According to r2SCAN, Al-site Ti at the [1-10] symmetric tilt Σ3 (111) grain boundary in CsCl-type NiAl (replacing Al at the most compressed boundary site, coverage of one solute atom per 0.57 nm²) (remark: not checked against measurements) has a segregation energy relative to a substitutional site in bulk NiAl (negative = favorable segregation) of 0.10 eV.
According to optB88-vdW//rev-vdW-DF2, adsorbed SiCl3I on Si-terminated CoSi2(111) (remark: the same calculation in rev-vdW-DF2 missed its lab check) has an Ead (negative = bound) of -0.61 eV and a formation energy referenced to gas-phase HCl, SiH4, HI and H2 of -3.70 eV.
According to HSE06 on r2SCAN geometries, an O atom (neighbours Ga at 1.83 Å (which has 4 O), Ga at 1.84 Å (3 O), Zn at 2.07 Å (5 O); 3.01 Å from the defect) at an O vacancy (charge +1; the missing O was bonded to 3 Ga; nearest metals Ga at 1.8 Å, Ga at 1.8 Å, Ga at 2.6 Å, Ga at 3.5 Å and Ga at 3.5 Å) in amorphous Ga-Zn oxide (Ga:Zn = 2:1) (remark: a learned potential made the glass; this form is never the stable one in HSE06) has a s contribution to the local spin moment in the PAW sphere of 0.006 electrons and a p contribution to the atom's net spin in its projector augmented-wave (PAW) sphere of 0.051 electrons.
According to rev-vdW-DF2, an ordered monolayer of the carboxylic acid C5H10O2 (R-COOH → RCOO* + H*, R = butyl, H* on a surface anion) on bare Cu2O(111) surface (molecular coverage 4.84 nm⁻², 3 per periodic cell) (remark: a non-stoichiometric surface may be more stable; not every molecule is bonded to the surface; protons moved, so the layer isn't quite the equation's product; includes a rearrangement of the surface) has a number of gauche defects in the chains of 0 per cell, a number of adsorbate–surface bonds averaged over the molecules of 1 per molecule and a mean molecule–substrate oxygen–copper bond distance of 2.01 Å.
At the rev-vdW-DF2 with spin-orbit coupling level, a 4-layer stack of MoSe2 in AbA CaC AbA BcB stacking (sites lettered from the bottom, anions in capitals) (remark: not checked against measurements) shows an atom-averaged electrostatic potential of layer 2 minus that of layer 1 (counting from the bottom) of 61.2 mV, an atom-averaged electrostatic potential of layer 3 minus that of layer 2 (counting from the bottom) of -52.7 mV and an atom-averaged electrostatic potential of layer 4 minus that of layer 3 (counting from the bottom) of -63.3 mV.
At the DD-r2SCAN + one-dimensional multiphonon theory with HSE06 coupling level, Pt on Si's site in 4H-SiC (P63mc) (on the hexagonal site of Si, net spin 1 μB at charge +1 and 2 μB at charge 0) (remark: the spin is unsure; from an extrapolated curve; other routes probably dominate; such values missed their lab check badly, and real capture can be far faster) shows a hole-capture cross section of the 0 charge state at 300 K, direct multiphonon process of 9.3e-20 cm².
According to PBEsol, the vacancy–sulfur complex (V_O–S_O) in m-HfO2 (lowest-energy structure on the migration pathway) (remark: a rival form or path lies close; not checked against measurements) has a lowest eigenvalue of the elastic dipole tensor in charge state 0 (positive for lattice expansion) of -4.3 eV, an intermediate eigenvalue of the elastic dipole tensor in charge state 0 (positive for lattice expansion) of 3.1 eV and a maximum eigenvalue of the elastic dipole tensor Pij for q = 0 (positive = expansive) of 18.3 eV.
At the ωB97M-V/C-PCM//B3LYP-D4 level, the aqueous cleavage of the Si-H bond of Si(GeH3)(OH)2-H (a cluster model of SiGe) by HF2⁻ (3 further explicit waters, etchant at 1 mol/L, associative path) (remark: this method missed its lab check; the change with temperature is unreliable) shows a common logarithm of the transition-state theory (TST) rate per bond per second in 1 molar etchant at 80 °C of 3.3.
At the r2SCAN+rVV10 level, one potassium atom on an unsupported 1T-HfS2 monolayer with two sulfur vacancies, one on each side, at the closest possible distance (where the atom settles on the sheet) shows an electrons lost by K according to Bader charge analysis of 0.88 e, a K magnetic moment (Hirshfeld) of 0.04 μB, a total magnetisation of 1 μB, a nearest-neighbor K–S distance of 3.24 Å and a nearest-neighbor K–Hf distance of 3.76 Å.
According to DD-RSH-CAM, a ruthenium interstitial in wurtzite CdS (remark: a lower state may be missing; this method missed its lab check on levels) has a no-phonon line energy for electron trapping by the defect in charge state +3 of 2.47 eV, a Franck–Condon shift for electron capture at charge +3 of 0.26 eV, an average phonon energy for electron capture in charge state +3 of 27 meV, a lower bound on the Huang–Rhys factor S for electron capture in charge state +3 of 10.0, a classical electron capture barrier for charge state +3 of 4.63 eV and an emission maximum assuming radiative electron capture by a center of charge +3 of 2.21 eV.
According to harmonic transition-state theory on r2SCAN+rVV10//rev-vdW-DF2, the reaction CO* → C* + O* on Si-terminated TaSi2(10-12) (remark: the same calculation in rev-vdW-DF2 missed its lab check on barriers; the surface itself rearranges) has a log₁₀(k_−1/s⁻¹), reverse step, per site with θ = 1 for each reacting adsorbate, T = 300 °C of -5.5.
According to r2SCAN+rVV10, a free-standing (-101) film of 6 cation layers cut from monoclinic (P21/c) Hf0.5Zr0.5O2 (Hf and Zr in alternate planes, bare) (remark: not checked against measurements) has an average surface M–O_2c bond length of 2.00 Å, a mean Bader charge qB of μ_2-O at the surface of -1.28 e, an average surface M–O_3c bond length of 2.10 Å and a mean Bader charge qB of μ_3-O at the surface of -1.30 e.